[PBE+SOC] Ir1 Pt3 Si4 in Pm: average DOS within approximately ±0.2 eV of the Fermi level = 0.236 states/eV per atom
[r²SCAN] Se4 Si1 Zr1 in P-4m2, at 0.5 GPa: average DOS within approximately ±0.2 eV of the Fermi level = 0.156 states/eV per atom
[LDA] Co1 In2 Ni1 in P4/mmm, -2.4% isotropic strain within the (001) plane: average DOS within approximately ±0.2 eV of the Fermi level = 0.614 states/eV per atom, mean Fermi speed = 4.124 10⁵ m/s, spin polarisation near the Fermi level = 9.63 %, largest atomic spin magnetic moment = 0.302 Bohr magnetons, strain energy per atom = 5.259 meV atom⁻¹, avg. in-plane stress (+ = tension) = -2.246 GPa
[optB88-vdW] Ni2 Pd3 Pt1 Si3 in Amm2, uniaxial strain ε = -1% along [001]: average DOS within approximately ±0.2 eV of the Fermi level = 0.216 states/eV per atom
[PBEsol] Ni3 Pd1 in Fm-3m, at 6 GPa: average DOS within approximately ±0.2 eV of the Fermi level = 1.579 states/eV per atom, mean Fermi speed = 2.447 10⁵ m/s, spin polarisation near the Fermi level = -51.64 %, largest atomic spin magnetic moment = 0.606 Bohr magnetons
[LDA] Nb1 Pt1 Te4 in P2/m, at 1.5 GPa: average DOS within approximately ±0.2 eV of the Fermi level = 0.659 states/eV per atom
[r²SCAN] Fe1 Mg1 O3 in R-3: average DOS within approximately ±0.2 eV of the Fermi level = 0.586 states/eV per atom, spin polarisation near the Fermi level = -100 %, largest atomic spin magnetic moment = 1.762 Bohr magnetons
[PBEsol] PtPd2NiSi4 in Pm, +3% uniaxial strain along [010]: average DOS within approximately ±0.2 eV of the Fermi level = 0.252 states/eV per atom, stress along the uniaxial loading direction (positive for tension) = 3.339 GPa
[PBE] MnFeNi6 in P4/mmm, +1.2% biaxial strain in the (001) plane: average DOS within approximately ±0.2 eV of the Fermi level = 0.722 states/eV per atom, spin polarisation near the Fermi level = -43.72 %, largest atomic spin magnetic moment = 3.367 Bohr magnetons, strain energy per atom = 2.358 meV atom⁻¹, avg. in-plane stress (+ = tension) = 2.657 GPa
[SCAN] Cd1 Fe1 Mn1 Pb1 in P4mm: average DOS within approximately ±0.2 eV of the Fermi level = 0.481 states/eV per atom, mean Fermi speed = 4.367 10⁵ m/s, spin polarisation near the Fermi level = -36.09 %, largest atomic spin magnetic moment = 3.982 Bohr magnetons
[RPBE] FeB-type HfSi in Pnma, +2.4% biaxial strain in the (100) plane, other dimensions held: average DOS within approximately ±0.2 eV of the Fermi level = 0.226 states/eV per atom
[r²SCAN] Al2 Cu1 Ni1 in P4/mmm: average DOS within approximately ±0.2 eV of the Fermi level = 0.211 states/eV per atom, mean Fermi speed = 9.663 10⁵ m/s